First-principles data

PBEsol predicts that random substitution of rhodium by tungsten in Rh (space group #225) (2.9 for every 100 atomic sites of the perfect crystal) has a typical nearest-neighbour W–W separation of 4.17 Å, a typical nearest-neighbor distance from W to Rh of 2.63 Å and a typical nearest-neighbour Rh–Rh separation of 2.65 Å.